one Cu atom on suspended single-layer 1H-MoSe2 containing one Mo vacancy, at the transition state for crossing the sheet by r2SCAN+rVV10 (remark: the spin state depends on the k-mesh) => atomic moment of copper by Hirshfeld analysis 0.36 μ_B, spin moment of the whole cell (N↑ − N↓) 3 μ_B
one Cu atom on an ideal, vacancy-free GaSe ML membrane (freestanding), at the transition state for crossing the sheet by r2SCAN+rVV10 (remark: the spin state depends on the k-mesh) => atomic moment of copper by Hirshfeld analysis 0.11 μ_B, spin moment of the whole cell (N↑ − N↓) 1 μ_B
single Cu atom on freestanding 1T-HfS2 monolayer with one S vacancy in the top S layer, deposited from above, final relaxed position by r2SCAN+rVV10 (remark: the spin state depends on the k-mesh) => atomic moment of copper by Hirshfeld analysis 0.01 μ_B, spin moment of the whole cell (N↑ − N↓) 1 μ_B
free-standing defect-free H-phase MoS2 monolayer with one Cu adatom, at 2% biaxial tensile strain, in its adsorbed configuration by r2SCAN+rVV10 (remark: the spin state depends on the k-mesh) => atomic moment of copper by Hirshfeld analysis 0.03 μ_B, spin moment of the whole cell (N↑ − N↓) 1 μ_B
single Cu atom on freestanding 1T-HfSe2 monolayer with one Se vacancy in the top Se layer, at the transition state for crossing the sheet by r2SCAN+rVV10 (remark: the spin state depends on the k-mesh) => atomic moment of copper by Hirshfeld analysis 0.00 μ_B, spin moment of the whole cell (N↑ − N↓) 1 μ_B